Computed values

Ag2HgSiS3Se (Cm) by SevenNet-0 (machine-learned potential) → arithmetic mean of the Voigt and Reuss shear moduli 11.56 GPa, Young's modulus E in the Hill approximation 32.06 GPa, Hill-averaged Poisson ratio 0.387, speed of sound (longitudinal, polycrystalline) 3.419 km/s, polycrystalline transverse sound velocity 1.470 km/s, Debye temperature (elastic) 171.3 K
Cs2AsF5 (I4mm) by PBEsol → arithmetic mean of the Voigt and Reuss shear moduli 6.83 GPa, Young's modulus E in the Hill approximation 18.06 GPa, elastic stiffness constant C11 24.12 GPa, elastic stiffness constant C12 10.24 GPa, elastic stiffness constant C13 13.51 GPa
RbLiZnSe2 (I-4m2) by PBEsol → arithmetic mean of the Voigt and Reuss shear moduli 17.85 GPa, Young's modulus E in the Hill approximation 44.29 GPa, elastic stiffness constant C11 68.62 GPa, elastic stiffness constant C12 9.32 GPa, elastic stiffness constant C13 15.01 GPa
WMoNi2 (Pm) by EAM (force field) → arithmetic mean of the Voigt and Reuss shear moduli 69.52 GPa, Young's modulus E in the Hill approximation 181.6 GPa, Hill-averaged Poisson ratio 0.306, speed of sound (longitudinal, polycrystalline) 4.577 km/s, polycrystalline transverse sound velocity 2.421 km/s, Debye temperature (elastic) 335.1 K